r2SCAN+rVV10 gives single-layer SnS with the SnS structure (at -2% biaxial strain, in a form that is relaxed from a start with the two planes slid opposite ways, and the metals close together between the chalcogens, on the polar form's lattice) (remark: not checked against measurements) a total energy with respect to the polar structure of 454.88 meV per 4-atom cell.

r²SCAN predicts that an SnS-type monolayer of SnGeS2 (Ge and S above, Sn and S below) (in a form that is relaxed from a start with the two planes slid opposite ways, and the metals close together between the chalcogens, on the polar form's lattice) (remark: not checked against measurements) has a total energy with respect to the polar structure of 122.88 meV per 4-atom cell.